Calculated properties

| crystal | symmetry | case | theory | remark | substitution energy [eV] |
|---|---|---|---|---|---|
| Cr | Pm-3n | Ru substituting for Cr (12-fold site), 1 in 32 | mBEEF | - | -0.1 |
| silicon-III | - | As on a lattice site (AsSi), 1 out of 64 | WC | doubtful: it includes the strain energy of another functional's geometry | 0.4 |
| CdHg2S3 | C2, #5 | Zn dopant on a Hg site (ZnHg), 1 out of 8 | vdW-DF-C09 | doubtful: it includes the strain energy of another functional's geometry | -0.6 |
| Mg2Sc2Au3Zn | P-4m2, #115 | Pb dopant on a Mg site (PbMg), 1 out of 8 | SevenNet-l3i5 (machine-learned potential) | - | 0.9 |
| VMoRu | P4/nmm | Fe substituting for V, 1 in 8 | hybrid DFT (HSE06) | - | 1.1 |
| Ba2BiTaO6 | R-3 | Na substituting for Ta, 1 in 4 | DFT (LDA) | doubtful: it includes the strain energy of another functional's geometry | 9.8 |
| Cs2Zn3S4 | Ibam, #72 | Al dopant on a Zn site (AlZn) (site 2 of 2), 1 out of 12 | optPBE-vdW | doubtful: it includes the strain energy of another functional's geometry | 1.0 |
| Na2Ga2GeSe6 | Fdd2 | In substituting for Ge, 1 in 4 | r²SCAN+rVV10 | - | 0.3 |